Computed values

| Crystal | Space group | Case | Theory | Remark | Result |
|---|---|---|---|---|---|
| monoclinic YPd8Ga4 | No. 12 | Hg_Ga center, 1 in 8 | DFT-r2SCAN | - | length of lattice vector a 10.28 Å; length of lattice vector b 8.823 Å; lattice constant c 5.358 Å; average bond length at the dopant site (10 nearest neighbors) 2.733 Å; atomic volume change ΔΩ/Ω0 2.007 % |
| Heusler FeCo2Ga | - | Al_Ga center, 1 in 8 | MACE-MPA-0 (machine-learned potential) | - | ΔE_sub -0.45 eV |
| YIr2O6 | - | slab model of the (11-20) surface, about 10 Å thick (on the ordered crystal's own axes) | DFT-HSE06 | not the ground state | largest atomic spin magnetic moment 0.556 μ_B |
| rock-salt CaO | Fm-3m | Si substituting for O, 1 in 16 | DFT (LDA) | - | net magnetic moment of the simulation cell (spin only) 1.998 μ_B; largest atomic spin magnetic moment 0.474 μ_B |
| monoclinic barium diazide | No. 11 | Sr_Ba center, 1 in 4 | DFT-r2SCAN | - | length of lattice vector a 5.407 Å; length of lattice vector b 4.310 Å; lattice constant c 9.568 Å; average bond length at the dopant site (9 nearest neighbors) 2.793 Å; atomic volume change ΔΩ/Ω0 -3.218 % |
| MoCoGa | F-43m | Ni substituting for Co, 1 in 8 | DFT (LDA) | doubtful | ΔE_sub 0.61 eV |
| (10-10)-oriented rhombohedral AcOH surface | No. 166 | 4.8 Å film | DFT (LDA) | doubtful: it includes the strain energy of another functional's geometry | surface energy per unit area 1.21 J m⁻² |
| monoclinic Cu2CdGeSTe3 | No. 8 | I_Te center (site 1 of 2), 1 in 12 | optB88-vdW | doubtful: it includes the strain energy of another functional's geometry | ΔE_sub -0.10 eV |
| TiCoGe | P31m | - | N12 | - | near-Fermi-level density of states (DOS, window half-width ≈ 0.4 eV) 0.837 states/eV per atom; near-EF spin polarization 0.99 %; largest atomic spin magnetic moment 0.056 μ_B |
| RhTaO4 | P2/c | - | DSH | - | calculated max. energy gap near EF 3.038 eV; calculated electronic gap between occupied and empty levels 3.038 eV |
| (010)-oriented monoclinic Ca3Pt4Si2 surface | No. 12 | 6.4 Å film | optB88-vdW | - | near-Fermi-level density of states (DOS, window half-width ≈ 0.2 eV) 0.501 states/eV per atom |
| (001)-oriented tetragonal Ti2GeO6 surface | No. 136 | 13.2 Å film | DFT-HSE06 | - | ionization potential (IP) 6.87 eV |
| (11-20)-oriented rhombohedral Pb3SnS3Se surface | No. 160 | 6.3 Å film | DFT (LDA) | doubtful: it includes the strain energy of another functional's geometry | surface energy per unit area 0.54 J m⁻² |
| (001)-oriented orthorhombic TaRh2 surface | No. 63 | 7.8 Å film | DFT-r2SCAN | - | near-Fermi-level density of states (DOS, window half-width ≈ 0.2 eV) 0.730 states/eV per atom |
| HfTa4Nb2C7 | P-1 | neutral Hf-on-Nb antisite, 28-atom cell | HISS | - | near-Fermi-level density of states (DOS, window half-width ≈ 0.4 eV) 0.222 states/eV per atom |
| TlSe-type InGaTe2 | No. 140 | Mn_In center, 1 in 8 | DFT-PBEsol | doubtful: the cell's symmetry or starting geometry may have kept it from a lower structure | ΔE_sub 1.91 eV |